Calculated properties

Calculations on Fe1 Ni1 O1 S1 (space group R3m, rhombohedral) with LDA (remark: doubtful: it includes the strain energy of another functional's geometry) yield a ΔHf of -0.62 eV atom⁻¹.
Calculations on B5 N6 Sc1 (space group P6̄2m, hexagonal) with rev-vdW-DF2 yield a ΔHf of -1.06 eV atom⁻¹.
Calculations on Al5 As6 B1 (space group Pmm2, orthorhombic) with SevenNet-0 (machine-learned potential) yield a ΔHf of -0.33 eV atom⁻¹.
Calculations on hafnium orthosilicate (space group Pmc2₁, orthorhombic) with LAK (remark: doubtful: it includes the strain energy of another functional's geometry) yield a ΔHf of -3.31 eV atom⁻¹. In experiments on HfSiO4 (hafnon (zircon structure), I41/amd), the formation enthalpy is -2050.6 kJ/mol (298 K, drop solution calorimetry).
Calculations on Cr2 Se1 Te1 (space group P3̄m1, trigonal) with PET-OMat-S (machine-learned potential) yield a ΔHf of -0.14 eV atom⁻¹.
Calculations on Au4 Cu2 Pd3 Sb3 (space group P3m1, trigonal) with r²SCAN yield a ΔHf of 0.09 eV atom⁻¹.
Calculations on CsCl-type ruthenium monoaluminide with PET-OMat-S (machine-learned potential) yield a ΔHf of -0.63 eV atom⁻¹. Measurements on it find a formation enthalpy of -120 kJ/mol.
Calculations on Hg1 Mn2 Se1 Te2 (space group P3m1, trigonal) with SevenNet-l3i5 (machine-learned potential) (remark: not the ground state) yield a ΔHf of -0.20 eV atom⁻¹.